First-principles data

1. SrPbNb2O6 (space group Fm-3m), Sb substituting for Pb, 1 in 4: rSCAN (remark: doubtful: it includes the strain energy of another functional's geometry) substitution energy 2.8 eV
2. beta-tin Si, As_Si center, 1 in 32: SevenNet-l3i5 (machine-learned potential) substitution energy 0.2 eV
3. AlBN2, Si_B center in a sheet, 1 in 8: LDA substitution energy 1.7 eV
4. monoclinic MnPt2Ni9 (space group P2/m), Ag_Pt center, 1 in 4: PBE (remark: doubtful: it includes the strain energy of another functional's geometry) substitution energy 1.2 eV
5. trigonal W2SSeTe2 (space group P3m1), Bi_Te center (site 2 of 2), 1 in 8: PET-OMat-S (machine-learned potential) (remark: doubtful: it includes the strain energy of another functional's geometry) substitution energy 1.2 eV
6. In2AlAs3 (space group Cm), Pb substituting for Al, 1 in 5: PBE (remark: doubtful: it includes the strain energy of another functional's geometry) substitution energy 1.4 eV
7. cubic Ir4In5Ga3 (space group P-43m), Sn_Ga center, 1 in 6: PBEsol substitution energy 0.0 eV
8. orthorhombic NaIO2F2 (space group Cmcm), Pb_Na center, 1 in 4: LAK (remark: doubtful: it includes the strain energy of another functional's geometry) substitution energy 3.1 eV
9. monoclinic AuSn4 (space group C2/c), Sb_Sn center, 1 in 24: LDA (remark: doubtful: it includes the strain energy of another functional's geometry) substitution energy 0.2 eV
10. trigonal ZrTa5C6 (space group P-3m1), Se_C center (site 1 of 3), 1 in 24: PBEsol (remark: doubtful) substitution energy 2.4 eV
11. monoclinic Nb6As5P (space group C2), S_As center (site 1 of 3), 1 in 15: rev-vdW-DF2 (remark: doubtful: it includes the strain energy of another functional's geometry) substitution energy -1.0 eV
12. rhombohedral TiFeO3 (space group R3c), Mg_Fe center, 1 in 8: PBE substitution energy -3.6 eV